Calculated properties

r2SCAN gives rhombohedral PbSc2B2O7 (R32, rhombohedral) (+2% strain along the [0001] axis, no transverse cell relaxation) a calculated smallest direct gap of 4.663 eV.